Calculated properties

The intrinsic stacking fault (ISF) on (111) in boron nitride (F-43m, cubic) (with 10×10²⁰ free electrons per cm³) was studied in r²SCAN (remark: not checked against measurements), where its fault energy per unit area equals 268 mJ/m².
Within RPBE on r²SCAN geometries, the (0001) lamella of four cubic-stacked layers in yttrium (P63/mmc, hexagonal) (both faces together) (remark: not checked against measurements) is found to have a fault energy per unit area of 221 mJ/m².
Within LDA on r²SCAN geometries, the intrinsic stacking fault on (111) in C (Fd-3m) (under 3% tensile strain along the plane's normal, counting the work against that constant stress) (remark: not checked against measurements) is found to have a fault energy per unit area of 91.0 mJ/m².
The (11-20) IDB* in silicon carbide (P63mc, hexagonal) was studied in r²SCAN (remark: not checked against measurements), where its fault energy per unit area equals 530 mJ/m².
Within PBEsol on r²SCAN geometries, the (111) complex stacking fault in AuCu3 (Pm-3m, cubic) (with a shift of 1/6[11-2]) (remark: the same calculation in r2SCAN missed its lab check) is found to have a fault energy per unit area of 151 mJ/m².
Within HSE06 on r²SCAN geometries, the (112) APB in indium phosphide (F-43m, cubic) (after sliding sideways from the ideal structure, mean of two inequivalent boundaries) (remark: not checked against measurements; the two boundaries charge each other, so it depends on their spacing) is found to have a fault energy per unit area of 770 mJ/m².
the (111) intrinsic stacking fault in a random fcc Cu0.75Au0.25 alloy (without segregation) was studied in PBEsol on r²SCAN geometries (remark: the same calculation in r2SCAN missed its lab check), where its stacking fault energy (SFE) equals 44.0 mJ/m².
The coherent (111) twin boundary in platinum (Fm-3m, cubic) was studied in LDA on r²SCAN geometries (remark: not checked against measurements), where its fault energy per unit area equals 162 mJ/m².
Within LDA on r²SCAN geometries, the I1-type BSF on (0001) in cadmium sulfide (P63mc, hexagonal) (under 3% tensile strain along the plane's normal, counting the work against that constant stress) (remark: not checked against measurements) is found to have a fault energy per unit area of 1.7 mJ/m².
The four-layer hexagonal inclusion on (111) in silver (Fm-3m, cubic) (both faces together) was studied in r²SCAN (remark: not checked against measurements), where its fault energy per unit area equals 37.4 mJ/m² and its unrelaxed fault energy equals 38.4 mJ/m².
Within RPBE on r²SCAN geometries, the superlattice intrinsic stacking fault on the (111) plane of AuCu (P4/mmm, tetragonal) (with a shift of 1/6[11-2], after sliding sideways from the ideal structure) (remark: the same calculation in r2SCAN missed its lab check) is found to have a fault energy per unit area of 7.5 mJ/m².
Within r²SCAN, the (110) APB in aluminum arsenide (F-43m, cubic) (after sliding sideways from the ideal structure, with 10×10²⁰ free electrons per cm³) (remark: not checked against measurements) is found to have a fault energy per unit area of 947 mJ/m².